| Crystal | Symmetry | Method | Remark | Result |
|---|---|---|---|---|
| CuMg5 | P4/mmm | BEEF-vdW | doubtful | mean density of states in a window of roughly ±0.2 eV centred on EF 0.380 states/eV per atom |
| MnPd5Sb | P4/mmm | LDA | - | mean density of states in a window of roughly ±0.2 eV centred on EF 0.316 states/eV per atom; near-EF spin polarization 50.27 %; arithmetic mean of the Voigt and Reuss shear moduli 65.78 GPa; E_Hill 175.9 GPa; elastic stiffness c11 238.9 GPa; elastic stiffness c12 135.2 GPa |